First-principles data

Compound, Symmetry, System, Theory, Remark, WF [eV], experiment
Ni2Au3Al3 (110) surface, "P4mm, no. 99", 9.2 Å film, DFT (PBE), -, 4.55, -
Ag, -, "(0001) film, about 7 Å thick, with Co for the outermost Ag", DFT (PBE), -, 4.80, -
epsilon-tantalum(III) nitride (10-10) surface, "P-62m, no. 189", 7.5 Å film, DFT (PBEsol), -, 4.40, "TaN (phase not stated): work function 4.3 eV (film, approximate, gate metal)"
ordered W0.4Mo0.6 (100) surface, "C2/m, no. 12", 12.8 Å film, DFT (PBEsol), -, 4.21, -
hcp lanthanum metal (0001) surface, -, 15.2 Å film, PBE+D3(BJ), -, 3.17, La (phase not stated): work function 3.3 eV (thermionic)
Hf2CN, P4/mmm, "(110) surface, 9.1 Å film", DFT (PBEsol), -, 3.04, -
ordered Ta0.5Nb0.5As0.5P0.5 (010) surface, "Imm2, no. 44", 5.1 Å film, rev-vdW-DF2, -, 4.67, -
Hf2As2BrI, Pmm2, "sheet, 1 layer", DFT-LDA, doubtful, 5.29, -